First-principles data

ordered Si1.5Ge0.5C [Imm2], (100) facet, 7.8 Å film by PBEsol → surface energy 1.6 J/m²
L12 CuNi3, (111) facet, 8.1 Å film by PET-OMat-S (machine-learned potential) → surface energy 1.9 J/m²